Crystal & Symmetry & Theory & Cell volume per atom [Å3/atom] \\
\hline
La12PdBi6Se5 & C2/m, No. 12 & r²SCAN+rVV10 & 32.1 \\
AgIn31Sn8S32 & R3, No. 146 & HSEsol & 26.3 \\
anti-ThCr2Si2-type La2BiO2 & - & r²SCAN+rVV10 & 23.3 \\
Ca8Hf3GeO16 & P21/m, No. 11 & r²SCAN & 13.1 \\